Crystal & Case & Functional & Remark & Result \\
\hline
the reaction SiF(CH3)3* → SiF(CH3)2* + CH3* on Pt(111) & - & r2SCAN+rVV10//rev-vdW-DF2 & not checked against measurements & reaction energy (each species adsorbed separately) -1.22 eV \\
Si$_3$H$_8$(ads) → SiH$_3$SiH$_2$SiH$_2$(ads) + H(ads) on Si-terminated TaSi$_2$(10$\bar{1}$2), CH$_3$-precovered at 7.9 nm⁻² & periodic surface cell of 1.53 square nanometres & rev-vdW-DF2 & not checked against measurements; the surface itself rearranges; the layer rearranges into a lower form than its reference; an adsorbed state may be short-lived; it may split as it lands; the layer rearranges into a higher form than its reference, and a lower one may exist; the layer has a lower arrangement that the search missed & reaction energy (each species adsorbed separately) -0.37 eV \\
the reaction CHCHCHCHCC* + O* → CCHCHCHCC* + OH* on Rh(100) & - & optB88-vdW//rev-vdW-DF2 & not checked against measurements & reaction energy (each species adsorbed separately) -0.13 eV \\
H-covered Ge(111) & reaction CH3(g) + H* → CH4(g) (abstraction by a radical) at a surface Ge atom, 1.25 nm² cell & r2SCAN+rVV10 & not checked against measurements; its electronic state is in doubt & reaction energy (from the separated reactants to the adsorbed products, before desorption) -1.60 eV; desorption energy of the gaseous product 0.09 eV \\
CCHCHC(a) → CHCHC(a) + C(a) on Ru(0001) precovered with 9.8 × 10¹⁴ O atoms/cm² & periodic surface cell of 1.02 square nanometres & RPBE//rev-vdW-DF2 & not checked against measurements & reaction energy (each species adsorbed separately) 1.59 eV \\
Si0.5Ge0.5(100)-(2×1), with one Cl on each dimer atom & etch step Cl(g) → Cl (on its neighbour Si), with none of the surface's bonds parted (the first reaction of Cl• near the Ge-Si back bond of (*Si)2(*SiCl)GeCl), near the site: one Si atom starts bonded to Si at 2.35, Ge at 2.38, Ge at 2.40, Ge at 2.40 Å, 1.22 nm² cell & rev-vdW-DF2//r2SCAN+rVV10 & not checked against measurements; its electronic state is in doubt; one random arrangement of the alloy; without the halogen atom's spin-orbit coupling & reaction energy (from the separated reactants to the product) -1.97 eV \\
reaction Al(N(CH3)2)3* → Al(N(CH3)2)2* + N(CH3)2* on Al/Cu-terminated θ-CuAl2(101) & - & rev-vdW-DF2 & this method puts whole depositions too far uphill & reaction energy (each species adsorbed separately) -0.05 eV \\
reaction Zr(cyclo[CCHCHCHCH])(CH3)2(Cp)* → Zr(CH3)2(Cp)* + cyclo[CCHCHCHCH]* on Al-terminated D023-ZrAl3(110) & - & RPBE//rev-vdW-DF2 & this method puts whole depositions too far uphill & reaction energy (each species adsorbed separately) 0.06 eV \\
decomposition of adsorbed Ir(acac)2 to adsorbed Ir(acac) and adsorbed acetylacetonate on Ir(100) & acac: acetylacetonate & RPBE//rev-vdW-DF2 & this method puts whole depositions too far uphill & reaction energy (each species adsorbed separately) -0.34 eV \\
the reaction CHOH* → HCO* + H* on N-terminated ε-TaN(10-11) & - & RPBE//rev-vdW-DF2 & not checked against measurements & reaction energy (each species adsorbed separately) -1.78 eV \\
BSG (Si$_{30}$B$_8$O$_{72}$, B:Si = 4:15) & reaction Si-O + H2 → Si-H + H-O of one molecule with one Si-O bond, at one 1.63 Å bond picked for a low transition state and for a low product, with the attacked Si bonded to 4 O, and the leaving O to 1 B and 1 Si at an angle of 137° to the bond & r2SCAN on r2SCAN+rVV10 geometries & the same calculation in r2SCAN+rVV10 missed its lab check on reaction energies; the glass is a bond-switching model & reaction energy (from the free gas and the empty glass, negative if favourable) 0.59 eV \\
elementary step NH$_3$* → NH$_2$* + H* on RuSi(110) (CsCl structure, Ru/Si termination) precovered with 10.3 Si nm⁻² & periodic surface cell of 0.97 square nanometres & rev-vdW-DF2 & not checked against measurements & reaction energy (each species adsorbed separately) -0.28 eV \\
hexagonal (wurtzite) ZnO(0001), hydroxylated with 5.6 bridging OH per nm² & reaction O-H* + SiCl4 → O-SiCl3* + HCl (first ligand exchange), computational cell spanning 1.08 nm^2 & HSE06-D3(BJ)//r2SCAN+rVV10 & not checked against measurements; other bonds change too; the polar slab has an unscreened field & reaction energy (from the separated reactants to the separated products) -1.23 eV \\
decomposition of adsorbed Ni(CH$_3$CH(CH$_2$)NCHCHNCH(CH$_3$)CH$_3$) to an adsorbed Ni atom and adsorbed CH$_3$CH(CH$_2$)NCHCHNCH(CH$_3$)CH$_3$ on the Al-terminated (100) surface of NiAl & - & r2SCAN+rVV10//rev-vdW-DF2 & this method puts whole depositions too far uphill & reaction energy (each species adsorbed separately) -0.11 eV \\
SiCl$_4$* dissociation to SiCl$_3$* + Cl* on the Ti$_5$Si$_3$(0001) surface exposing both Si and Ti & - & r2SCAN+rVV10//rev-vdW-DF2 & not checked against measurements; run without spin, with rev-vdW-DF2's change with spin added; the program warned about an electronic state & reaction energy (each species adsorbed separately) -2.62 eV \\
reaction Mo((CH3)3CN)2(N(CH3)2)* → Mo((CH3)3CN)(N(CH3)2)* + (CH3)3CN* on Mo/Si-terminated tetragonal MoSi2(110) & - & optB88-vdW//rev-vdW-DF2 & this method puts whole depositions too far uphill & reaction energy (each species adsorbed separately) -0.77 eV \\
(2×1) Si(100) with one bromine atom chemisorbed on each atom of the surface dimers & etch step (*Si)SiBr3 + Cl2(g) → *SiCl + SiBr3Cl(g) (Cl2 breaking the last Si-Si back bond; once the site has reacted with 2 Br2), lateral cell size: 1.18 nm² & RPBE//r2SCAN+rVV10 & not checked against measurements; includes the strain of a crowded layer; may include the relief of strain in an etched pit & reaction energy (from the separated reactants to the separated products) -6.46 eV \\
reaction Hf(N(CH3)2)(NH2)(Cp)* → Hf(NH2)(Cp)* + N(CH3)2* on Hf/N-terminated HfN(100) & - & rev-vdW-DF2 & this method puts whole depositions too far uphill & reaction energy (each species adsorbed separately) 0.46 eV \\
decomposition of AlH(CH$_3$)$_2$* to Al(CH$_3$)$_2$* + H* over Al/Co-terminated CoAl(110) in the presence of coadsorbed CO (6.6 nm⁻²) & periodic surface cell of 0.91 square nanometres & optB88-vdW//rev-vdW-DF2 & this method puts whole depositions too far uphill & reaction energy (each species adsorbed separately) -0.37 eV \\
amorphous SiO2 with 4.1 OH per nm² & reaction O-H* + Zr(NMe2)4 → O-Zr(NMe2)3* + HNMe2 (first ligand exchange), 1.45 nm² cell & r2SCAN+rVV10 & not checked against measurements; one patch of a glass that a learned potential made; other bonds change too & reaction energy (from the separated reactants to the separated products) -1.64 eV; reaction energy (from the separated reactants to the adsorbed products, before desorption) -2.50 eV; desorption energy of the gaseous product 0.86 eV \\
dissociation of adsorbed NH$_3$ into adsorbed NH$_2$ and H on F-precovered Mo(321) (10.8 F atoms per nm²) & periodic surface cell of 1.11 square nanometres & RPBE//rev-vdW-DF2 & not checked against measurements & reaction energy (each species adsorbed separately) 0.10 eV \\
CH$_4$(a) → CH$_3$(a) + H(a) on Si-terminated NbSi$_2$(10$\bar{1}$2) predosed to a coverage of 3.9 Cl atoms/nm² & periodic surface cell of 1.53 square nanometres & RPBE//rev-vdW-DF2 & not checked against measurements & reaction energy (each species adsorbed separately) -0.01 eV \\
non-crystalline Si$_4$O$_5$N$_2$ & reaction Si-O + H2 → Si-H + H-O of one molecule with one Si-O bond, at one Si–O bond (1.69 Å) chosen for its low-lying transition state, where the attacked Si has 3 N and 1 O neighbors and the leaving O has 2 Si neighbors and a bond angle of 94° & PBE0-D3(BJ) on r2SCAN+rVV10 geometries & the same calculation in r2SCAN+rVV10 missed its lab check on reaction energies; a learned potential made the glass & reaction energy (from the free gas and the empty glass, negative if favourable) -0.10 eV \\
reaction Co(EtCp)2* + O* → Co(EtCp)* + cyclo[C(CH2CH3)(O)CHCHCHCH]* on Co(0001) & - & r2SCAN+rVV10//rev-vdW-DF2 & this method puts whole depositions too far uphill & reaction energy (each species adsorbed separately) -0.78 eV \\
the reaction Al(CH3)2Cl* + CuCl* → Al(CH3)2Cl2* + Cu* on Al/Cu-terminated η2-CuAl(001) (axes b < c < a) & - & r2SCAN+rVV10//rev-vdW-DF2 & this method puts whole depositions too far uphill & reaction energy (each species adsorbed separately) 0.70 eV \\
reaction SiHCl3* → SiHCl2* + Cl* on Si-terminated PtSi(011) (axes b < a < c) precovered with 6.3 Cl per nm² & periodic surface cell of 1.58 square nanometres & rev-vdW-DF2 & not checked against measurements; the layer rearranges into a higher form than its reference, and a lower one may exist & reaction energy (each species adsorbed separately) 0.82 eV \\
the reaction CH3CH2CH3* → CH3CH2CH2* + H* on Al-terminated Ni2Al3(10-11) & - & rev-vdW-DF2 & not checked against measurements & reaction energy (each species adsorbed separately) -0.43 eV \\
dissociation of CHCHCCHCH* into CHCHCCHC* and H* on the Si-terminated HfSi(210) surface (lattice parameters b < c < a) & - & optB88-vdW//rev-vdW-DF2 & not checked against measurements & reaction energy (each species adsorbed separately) 0.18 eV \\
non-crystalline Y$_2$O$_3$ & reaction Y-O + HCl → Y-Cl + H-O of one molecule with one Y-O bond, one typical reaction site, bond length 2.22 Å, first shell of the attacked Y: 6 O, of the leaving O: 4 Y at 104°, 106° and 135° to the bond & rev-vdW-DF2 on r2SCAN+rVV10 geometries & the same calculation in r2SCAN+rVV10 missed its lab check on reaction energies; a learned potential made the glass; other bonds change too; the search is unsure in glasses with a metal; the molecule falls apart with no barrier; the attacked bond doesn't fully break; counted from a lower form of the glass & reaction energy (from the free gas and the empty glass, negative if favourable) -0.30 eV \\
reaction Al(C2H5)2(EtCp)* → Al(C2H5)2* + (EtCp)* on Al/Ru-terminated RuAl(110) & - & rev-vdW-DF2 & this method puts whole depositions too far uphill; an adsorbate's ring lies on the surface, and has nearly left its metal & reaction energy (each species adsorbed separately) -0.31 eV \\
β-Si3N4(0001) with 6.0 NH2 and 6.0 NH per nm² & reaction N-H* + N-Zr(C5H5)(NMe2)2* → (N)2Zr(C5H5)(NMe2)* + HNMe2 (later ligand exchange; following N-H* + ZrCp(NMe2)3 → N-Zr(C5H5)(NMe2)2* + HNMe2; the grafted Zr is bonded to one NH of the surface), 1.50 nm² cell & RPBE//r2SCAN+rVV10 & not checked against measurements; may be largely strain & reaction energy (to the separated products) -0.29 eV; reaction energy (to the adsorbed products, before desorption) -0.08 eV; desorption energy of the gaseous product -0.21 eV \\
reaction SiH3Cl* → SiH2Cl* + H* on Si-terminated CoSi2(111) precovered with 2.7 Me-amd per nm² & 1.49 nm² cell, Me-amd: N,N'-dimethylacetamidinate & r2SCAN+rVV10//rev-vdW-DF2 & not checked against measurements; the layer rearranges into a lower form than its reference; the layer has a lower arrangement that the search missed & reaction energy (each species adsorbed separately) -1.33 eV \\